Simulation summary

Q: What does DFT (r2SCAN) give for In4SbSe3 in #139 (-0.5% biaxial strain parallel to (001))?
A: The volume is 26 Å³/atom.

Task: estimate the DFT (PBEsol) result for Fe2Ta2LaSr3O12 in #1 (without spin polarization).
Answer: volume 12 Å³/atom

Task: estimate the PET-MAD-S 1.6 (machine-learned potential) result for VWCN in P3m1.
Answer: volume 10 Å³/atom

Q: What does rev-vdW-DF2 give for ZrWSTe3 in #156?
A: The volume is 26 Å³/atom.